DFT results

* cubic Cs2MnBr6 (space group Fm-3m): r2SCAN+U+rVV10 mass per unit volume 4.52 g/cm³, E_compound − E_competing phases 29 meV atom⁻¹
* YCoAl2 (space group Cmcm): GGA-PBE mass per unit volume 4.71 g/cm³, E_compound − E_competing phases -23 meV atom⁻¹, cohesion energy 4.56 eV per atom, D(EF) 0.82 per eV per atom
* BaGe3 (space group P63/mmc): r²SCAN mass per unit volume 5.72 g/cm³, E_compound − E_competing phases 77 meV atom⁻¹, cohesion energy 3.81 eV per atom, D(EF) 0.34 per eV per atom
* trigonal ordered Sc0.25Ga0.75N (space group P3m1): r²SCAN mass per unit volume 5.55 g/cm³, cohesion energy 4.89 eV per atom
* tetragonal Pd3Se (space group I-42m): r2SCAN+rVV10 mass per unit volume 10.50 g/cm³, E_compound − E_competing phases 45 meV atom⁻¹, cohesion energy 4.18 eV per atom, D(EF) 0.33 per eV per atom
* Ca2MgP2 (space group Cmc21): r²SCAN mass per unit volume 2.34 g/cm³, E_compound − E_competing phases -9 meV atom⁻¹, cohesion energy 3.78 eV per atom
* YBr3(ClO2)2 (space group P-1): r2SCAN+rVV10 mass per unit volume 3.80 g/cm³, cohesion energy 3.12 eV per atom
* tetragonal Hf5Si3N (space group I4/mcm): r2SCAN+rVV10 mass per unit volume 10.82 g/cm³, E_compound − E_competing phases 123 meV atom⁻¹, cohesion energy 6.87 eV per atom, D(EF) 0.48 per eV per atom